Q: What does r²SCAN give for an O atom (bonded to 2 In and 2 Ga; 3.20 Å from the defect) at interstitial H (charge -1; as H on metal; nearest metals Zn at 1.7 Å, Ga at 1.8 Å, Zn at 2.2 Å, Ga at 2.9 Å and Ga at 3.1 Å) in low-density amorphous InGaZnO₄ (5.53 g/cm³) (remark: not checked against measurements; a learned potential made the glass; usually not the lowest form at this charge; without the cell's charged background, about 0.2 eV higher per unit of positive charge; with the core hole its sign may differ)?
A: The initial-state O 1s binding energy relative to the average for oxygen in the defect-free film is 0.10 eV and the initial-state chemical shift of the O 1s XPS binding energy from the same atom's defect-free value is -0.03 eV.